At the r2SCAN with a full core hole level, a random O atom in a-In–Ga–Zn–O with cation ratio In:Ga:Zn = 1:1:2 (defect-free) (remark: such values missed their lab check; a learned potential made the glass) shows an O K-edge NEXAFS centroid variability between sites (1 SD, n = 64) of 0.23 eV, an O K-edge XAS centroid (528–548 eV, 1 eV broadening, calibrated to the measured ZnO peak), averaged over the 5 sites bonded to 2 Ga and 1 Zn of 538.71 eV, an O K-edge XAS centroid (528–548 eV, 1 eV broadening, calibrated to the measured ZnO peak), averaged over the 3 sites bonded to 1 Ga and 3 Zn of 538.81 eV, an E_centroid (O K-edge XAS, 528–548 eV, 1 eV broadening, calibrated to expt. ZnO peak, avg. of the 5 sites bonded to 2 In + 1 Ga + 1 Zn) of 538.54 eV and an O K-edge XAS centroid (528–548 eV, 1 eV broadening, calibrated to the measured ZnO peak), averaged over the 6 sites bonded to 2 In and 2 Zn of 538.51 eV.
At the LAK with a full core hole on r2SCAN geometries level, a random O atom in non-crystalline Ga-Zn oxide of metal composition Ga:Zn = 1:1 (defect-free) (remark: such values missed their lab check; a learned potential made the glass) shows an O K-edge NEXAFS centroid variability between sites (1 SD, n = 64) of 0.22 eV, an O K-edge XAS centroid (528–548 eV, 1 eV broadening, calibrated to the measured ZnO peak), averaged over the 27 sites bonded to 2 Ga and 1 Zn of 538.74 eV, an O K-edge XAS centroid (528–548 eV, 1 eV broadening, calibrated to the measured ZnO peak), averaged over the 5 sites bonded to 2 Ga and 2 Zn of 538.74 eV, a normalized first moment of the O K-edge absorption spectrum over 528–548 eV (1 eV broadening, calibrated to the measured ZnO peak, 5-site average for O bound to 3 Ga) of 538.78 eV, an O K-edge XAS centroid (528–548 eV, 1 eV broadening, calibrated to the measured ZnO peak), averaged over the 12 sites bonded to 1 Ga and 2 Zn of 538.58 eV and an O K-edge XAS centroid (528–548 eV, 1 eV broadening, calibrated to the measured ZnO peak), averaged over the 12 sites bonded to 1 Ga and 3 Zn of 538.51 eV.
At the r2SCAN with half a core hole level, a hydroxyl's O at interstitial H (charge +1) in non-crystalline In-Ga oxide of metal composition In:Ga = 2:1 (remark: such values missed their lab check; a learned potential made the glass; some sites include a lasting rearrangement of the glass) shows an O K-edge NEXAFS centroid variability between sites (1 SD, n = 33) of 0.35 eV, a normalized first moment of the O K-edge absorption spectrum over 528–548 eV (1 eV broadening, calibrated to the measured ZnO peak, 7-site average for O bound to 2 In) of 539.82 eV, an O K-edge XAS centroid (528–548 eV, 1 eV broadening, calibrated to the measured ZnO peak), averaged over the 4 sites bonded to 2 In and 1 Ga of 539.98 eV, a normalized first moment of the O K-edge absorption spectrum over 528–548 eV (1 eV broadening, calibrated to the measured ZnO peak, 11-site average for O bound to 3 In) of 539.98 eV, an O K-edge XAS centroid (528–548 eV, 1 eV broadening, calibrated to the measured ZnO peak), averaged over the 3 sites bonded to 1 In and 1 Ga of 540.19 eV and an O K-edge XAS centroid (528–548 eV, 1 eV broadening, calibrated to the measured ZnO peak), averaged over the 7 sites bonded to 1 In and 2 Ga of 540.42 eV.